Ba2MnTiO6 in R-3m / r2SCAN+U / nearest neighbours (Mn–O) 1.90 Å / nearest neighbours (Ti–O) 1.94 Å / nearest neighbours (Ba–O) 2.77 Å
tetragonal HfZr2Au in P4mm / DFT-r2SCAN / electrons per atom (filled shells, Hf 5d) 3.0 / band centre from the Fermi level (filled shells, Hf 5d) -1.96 eV / electrons per atom (filled shells, Zr 4d) 3.1 / band centre from the Fermi level (filled shells, Zr 4d) -1.42 eV / electrons per atom (filled shells, Au 5d) 9.5 / band centre from the Fermi level (filled shells, Au 5d) -5.41 eV
EuZnAsF in P4/nmm / DFT-r2SCAN / electron mass (in the ab plane) 0.40 m_e / electron mass (along c) 2.6 m_e
MgMnGa2O6 in R3 / r2SCAN+U / gap slope with pressure 21.8 meV/GPa / theoretical gap slope with log volume -4.47 eV / theoretical least direct gap slope with log volume -4.71 eV / log moment slope with log volume 0.45 / hydrostatic bulk modulus 205 GPa
TiMoSi in Pnma / DFT-r2SCAN / field gradient Vzz (Ti) 1.95 ×10²¹ V/m² / field gradient's asymmetry (Ti) 0.31 / quadrupole coupling size (Ti) 11.7 MHz / highest NQR line (Ti) 2.48 MHz / field gradient Vzz (Mo) -6.03 ×10²¹ V/m² / field gradient's asymmetry (Mo) 0.39
orthorhombic SrScPt2Ga4 in Amm2 / DFT-r2SCAN / volume 18.6 Å³ per atom
monoclinic PSeS3 in P2_1/c / r2SCAN+rVV10 / energy above hull 64 meV/atom / cohesive energy 3.18 eV/atom / density 2.64 g/cm³
orthorhombic ZrTaP in Pnma / DFT-r2SCAN / mean interband ε2 from 800 to 2500 nm 37